Task: estimate the rev-vdW-DF2 on r2SCAN+rVV10 geometries result for one H2O molecule on free-standing graphene with a four-atom hole (one C and its three neighbours) (remark: r2SCAN+rVV10 missed its lab check on the few such cases measured; assumes that the spin changes freely; partly strain, at r2SCAN+rVV10's lattice constant).
Answer: ΔE‡ for passage through the sheet from the physisorption well 3.23 eV